* wurtzite GaN (P6₃mc, hexagonal), N-on-Ga antisite defect (NGa), charge -1, spin 1/2, about Cs symmetry, nucleus: Ga with 4 N at 1.85 to 1.97 Å, 3.65 Å from the atom with the most spin, mean of 2 alike: HSE06 CQ(⁶⁹Ga) -28.9 MHz, η 0.13, net unpaired spin inside the atomic Voronoi polyhedron 0.000 electrons, d-projected spin magnetization within the atom's PAW sphere 0.001 electrons